Calculated properties

Co2GaSbV2 in I-42d, #122, temp. 600 K by DFT (r2SCAN) -> 50% thermal conductivity accumulation frequency at 100 nm grain size 87 cm-1, 90% thermal conductivity accumulation frequency at 100 nm grain size 208 cm-1
AgGaLa2Se5 in Cmc2_1, #36 by r²SCAN+rVV10 -> F_vib(50 K) 22 meV/atom, F_vib(100 K) 16 meV/atom, F_vib(200 K) -10 meV/atom, F_vib(298 K) -48 meV/atom, F_vib(600 K) -207 meV/atom, F_vib(1000 K) -477 meV/atom